First-principles data

ScB3N4 (P-6m2)
functional: PBE+D3(BJ)
density of states within about 0.2 eV of the Fermi level: 0.269 states/eV per atom

hexagonal Re1 Se4 W1 (P$\bar{6}$m2), under an applied pressure of 3 GPa
functional: PBE+D3(BJ)
density of states within about 0.2 eV of the Fermi level: 0.510 states/eV per atom
largest spin moment on one atom: 0.000 μB

Ga2NAs (P3m1), +1.2% biaxial strain in the (0001) plane
functional: DFT (PBEsol)
density of states within about 0.2 eV of the Fermi level: 0.137 states/eV per atom
energy relative to the unstrained cell: 2.796 meV/atom
mean in-plane stress, positive in tension: 2.232 GPa

orthorhombic Au1 Sb1 Sn8 (C222), +1.5% isotropic strain within the (010) plane
functional: DFT (PBEsol)
density of states within about 0.2 eV of the Fermi level: 0.484 states/eV per atom

tetragonal Cl1 O1 Pr1 (P4/nmm), ε$_{biax}$ = +3% in the (001) plane, all other strains zero
functional: DFT (PBE)
density of states within about 0.2 eV of the Fermi level: 4.086 states/eV per atom
spin polarisation near the Fermi level: 100 %
largest spin moment on one atom: 1.962 μB

tetragonal Cu4 Ni3 (I4/mmm), under an applied pressure of 16 GPa
functional: WC
density of states within about 0.2 eV of the Fermi level: 0.843 states/eV per atom
spin polarisation near the Fermi level: -37.39 %
largest spin moment on one atom: 0.365 μB

L12 NbCo$_3$
functional: DFT (PBEsol)
density of states within about 0.2 eV of the Fermi level: 0.991 states/eV per atom
mean Fermi velocity: 2.664 10⁵ m/s
shear modulus (Hill average): 142.8 GPa
Young's modulus (Hill average): 362.5 GPa
elastic constant C11: 399.4 GPa
elastic constant C12: 193.2 GPa

HfWN2 (P-6m2), +3% uniaxial strain along [1-100], other dimensions held
functional: DFT (PBE)
density of states within about 0.2 eV of the Fermi level: 0.334 states/eV per atom